Computed values

| Compound | Space group | Case | experiment | Theory | Calculated bandgap energy [eV] |
|---|---|---|---|---|---|
| WS2 | P63/mmc | +2% biaxial strain in the (0001) plane | unstrained WS2 (P63/mmc): band gap = 1.4 eV (bulk, indirect) | GW (G0W0@LDA) | 1.22 |